DFT results

- silyl-transfer reaction MoO<sub>2</sub>Cl<sub>2</sub> + SiH<sub>4</sub> → MoO<sub>2</sub>(SiH<sub>3</sub>)Cl + HCl in the gas phase: ωB97X-D3(BJ) (remark: a species has a lower, rearranged form) length of the newly formed Mo–Si bond in the first product 2.55 Å, Mayer bond order (MBO) of the newly formed Mo–Si bond in the first product 0.93, Hirshfeld charge of Mo in the first product 0.78 e